Simulation summary

potassium lanthanum ruthenium oxide (KLaRu<sub>2</sub>O<sub>6</sub>) [No. 38], Sb<sub>Ru</sub>, sublattice concentration 1/6
functional: PBE0
remark: doubtful
total spin moment m<sub>s</sub> of the cell: 1 Bohr magnetons

As<sub>3</sub>In<sub>6</sub>PSb<sub>2</sub> [No. 156], v<sub>In</sub><sup>0</sup> (site 5 of 6), periodic cell with 36 atoms
functional: r²SCAN+rVV10
remark: doubtful: the moment doesn't fit the electron count, so bands are partly filled on this k-mesh
total spin moment m<sub>s</sub> of the cell: 0.778 Bohr magnetons
highest spin moment of any atom: 0.118 Bohr magnetons

soda niter (NNaO<sub>3</sub>), Ge<sub>N</sub>, sublattice concentration 1/6
functional: PBEsol
total spin moment m<sub>s</sub> of the cell: 0.999 Bohr magnetons
highest spin moment of any atom: 0.165 Bohr magnetons

Ge5SiN8 [I-4], O substituting for N (next to 2 Ge and 1 Si), 6.25% O
functional: r2SCAN
total spin moment m<sub>s</sub> of the cell: 0.999 Bohr magnetons
highest spin moment of any atom: 0.338 Bohr magnetons

ordered Hf<sub>0.25</sub>Ti<sub>0.75</sub>O<sub>2</sub> [No. 8], Nb<sub>Ti</sub> (11-fold site), dopant: Nb, 11.1%
functional: PBEsol
remark: doubtful: the moment doesn't fit the electron count, so bands are partly filled on this k-mesh
total spin moment m<sub>s</sub> of the cell: 0.886 Bohr magnetons
highest spin moment of any atom: 0.218 Bohr magnetons

ZnTe [F-43m], neutral Zn-on-Te antisite, 32-atom cell
functional: LDA
remark: doubtful
total spin moment m<sub>s</sub> of the cell: 0.485 Bohr magnetons
highest spin moment of any atom: 0.051 Bohr magnetons

spinel N<sub>4</sub>Sn<sub>3</sub> [No. 227], v<sub>N</sub><sup>0</sup>, periodic cell with 28 atoms
functional: vdW-DF-C09
remark: doubtful
total spin moment m<sub>s</sub> of the cell: 0.333 Bohr magnetons
highest spin moment of any atom: 0.051 Bohr magnetons

zinc-blende AlP [F-43m], neutral P vacancy, 54-atom cell
functional: PBE+D3
remark: doubtful: the moment doesn't fit the electron count, so bands are partly filled on this k-mesh
total spin moment m<sub>s</sub> of the cell: 0.750 Bohr magnetons
highest spin moment of any atom: 0.035 Bohr magnetons

sodium manganese oxide (NaMnO<sub>2</sub>) [No. 13], Pb<sub>Na</sub>, sublattice concentration 1/8
functional: AM05+U
remark: doubtful: the moment doesn't fit the electron count, so bands are partly filled on this k-mesh
total spin moment m<sub>s</sub> of the cell: 0.641 Bohr magnetons
highest spin moment of any atom: 4.219 Bohr magnetons

Al<sub>3</sub>AsP<sub>2</sub> [No. 21], As<sub>Al</sub><sup>0</sup> (next to 2 As and 2 P), periodic cell with 24 atoms
functional: PBE+D3
total spin moment m<sub>s</sub> of the cell: 0.000 Bohr magnetons
highest spin moment of any atom: 0.000 Bohr magnetons

BiSbSe<sub>3</sub>, Bi<sub>Se</sub><sup>0</sup> (next to 3 Bi) in a sheet, with +1.5% equibiaxial in-plane strain applied to a 35-atom cell
functional: PBEsol
remark: doubtful
total spin moment m<sub>s</sub> of the cell: 0.314 Bohr magnetons
highest spin moment of any atom: 0.024 Bohr magnetons

Ti2Si3C5 [R3m], N substituting for C (site 3 of 5), 6.67% N
functional: PBEsol
remark: doubtful: the moment doesn't fit the electron count, so bands are partly filled on this k-mesh
total spin moment m<sub>s</sub> of the cell: 0.778 Bohr magnetons
highest spin moment of any atom: 0.106 Bohr magnetons

N<sub>4</sub>O<sub>3</sub>Si<sub>3</sub>Y<sub>2</sub> melilite, B<sub>Si</sub> (next to 4 N), sublattice concentration 1/12
functional: PBE
total spin moment m<sub>s</sub> of the cell: 1 Bohr magnetons
highest spin moment of any atom: 0.121 Bohr magnetons

rutile F<sub>2</sub>Ni [No. 136], H<sub>i</sub><sup>0</sup>, periodic cell with 24 atoms
functional: PBE
remark: doubtful
total spin moment m<sub>s</sub> of the cell: 0.426 Bohr magnetons
highest spin moment of any atom: 1.608 Bohr magnetons

GeSi5N8 [Pm], neutral F interstitial, 28-atom cell
functional: PBE+D3(BJ)
remark: doubtful: the run may have ended in a false, metastable or unconverged electronic or spin state
total spin moment m<sub>s</sub> of the cell: 0.039 Bohr magnetons
highest spin moment of any atom: 0.013 Bohr magnetons

BiSbSTe2, As substituting for Te (next to 3 Sb) in a sheet, 12.5% As
functional: PBEsol
remark: doubtful: the k-mesh, or the interpolation on it, may be too coarse
total spin moment m<sub>s</sub> of the cell: 0.999 Bohr magnetons
highest spin moment of any atom: 0.083 Bohr magnetons

InGa3Se3S [P3m1], neutral Ga vacancy (next to 1 Ga and 3 S), under +2% of biaxial strain in the (0001) plane (on the ordered crystal's own axes), 32-atom cell
functional: PBE+D4
remark: doubtful
total spin moment m<sub>s</sub> of the cell: 0.000 Bohr magnetons
highest spin moment of any atom: 0.000 Bohr magnetons

ordered Ga<sub>0.5</sub>Al<sub>1.5</sub>O<sub>3</sub> [No. 146], v<sub>Al</sub><sup>0</sup> (site 3 of 3), periodic cell with 40 atoms
functional: PBE
total spin moment m<sub>s</sub> of the cell: 3 Bohr magnetons
highest spin moment of any atom: 0.465 Bohr magnetons

AlBN<sub>2</sub> [No. 156], Fe<sub>Al</sub>, -1.6% biaxial strain in the (0001) plane, 1/9 doping
functional: PBE
total spin moment m<sub>s</sub> of the cell: 5 Bohr magnetons
highest spin moment of any atom: 3.349 Bohr magnetons

zirconium chloride (ZrCl<sub>4</sub>) [No. 2], Se<sub>Cl</sub> (1-fold site), sublattice concentration 1/24
functional: r²SCAN+D3(BJ)
total spin moment m<sub>s</sub> of the cell: 0.999 Bohr magnetons
highest spin moment of any atom: 0.531 Bohr magnetons

wurtzite GaP, P<sub>i</sub><sup>0</sup>, periodic cell with 36 atoms
functional: PBE
remark: doubtful
total spin moment m<sub>s</sub> of the cell: 0.001 Bohr magnetons
highest spin moment of any atom: 0.000 Bohr magnetons

Al2S3 [Cc], Cl substituting for S (site 3 of 3), 1 in 18
functional: r2SCAN
total spin moment m<sub>s</sub> of the cell: 1 Bohr magnetons
highest spin moment of any atom: 0.240 Bohr magnetons

gamma-GaSe [No. 160], Se<sub>Ga</sub><sup>0</sup> (site 2 of 2), periodic cell with 28 atoms
functional: r²SCAN+D3(BJ)
total spin moment m<sub>s</sub> of the cell: 1.074 Bohr magnetons
highest spin moment of any atom: 0.207 Bohr magnetons

ordered Mo<sub>0.5</sub>W<sub>0.5</sub>Se<sub>2</sub> [No. 187], Bi<sub>Se</sub> (next to 3 Mo), sublattice concentration 1/16
functional: r²SCAN+rVV10
remark: doubtful
total spin moment m<sub>s</sub> of the cell: 0.911 Bohr magnetons

Ba2CoWO6 [Fm-3m], In substituting for Co, 1 in 4
functional: PBEsol
total spin moment m<sub>s</sub> of the cell: 8.001 Bohr magnetons
highest spin moment of any atom: 2.453 Bohr magnetons

2H-GaS, Cd<sub>Ga</sub>, dopant: Cd, 6.25%
functional: LDA
remark: doubtful: the moment doesn't fit the electron count, so bands are partly filled on this k-mesh
total spin moment m<sub>s</sub> of the cell: 0.539 Bohr magnetons
highest spin moment of any atom: 0.097 Bohr magnetons

AlO<sub>4</sub>P [No. 82], Al<sub>P</sub><sup>0</sup>, -1.5% biaxial strain in the (001) plane, 48-atom supercell
functional: LDA
total spin moment m<sub>s</sub> of the cell: 2 Bohr magnetons
highest spin moment of any atom: 0.502 Bohr magnetons

MoVS2Se2 [P-6m2], I substituting for S, 1 in 8
functional: LDA
total spin moment m<sub>s</sub> of the cell: 0.001 Bohr magnetons
highest spin moment of any atom: 0.002 Bohr magnetons

6H-perovskite Ba<sub>3</sub>LiO<sub>9</sub>Ru<sub>2</sub>, O<sub>i</sub><sup>0</sup>, periodic cell with 30 atoms
functional: r2SCAN
remark: not the ground state
total spin moment m<sub>s</sub> of the cell: 8.048 Bohr magnetons
highest spin moment of any atom: 1.210 Bohr magnetons

HfSSe [P-3m1], Sb substituting for S, 1 in 8
functional: r²SCAN+D3(BJ)
remark: doubtful
total spin moment m<sub>s</sub> of the cell: 0.446 Bohr magnetons
highest spin moment of any atom: 0.116 Bohr magnetons

NaCl-type BrTl, Tl<sub>i</sub><sup>0</sup>, periodic cell with 32 atoms
functional: LDA
remark: doubtful
total spin moment m<sub>s</sub> of the cell: 0.000 Bohr magnetons
highest spin moment of any atom: 0.000 Bohr magnetons

wurtzite AlAs [No. 186], Al<sub>As</sub><sup>0</sup>, periodic cell with 72 atoms
functional: HSEsol
remark: doubtful
total spin moment m<sub>s</sub> of the cell: 2 Bohr magnetons
highest spin moment of any atom: 0.173 Bohr magnetons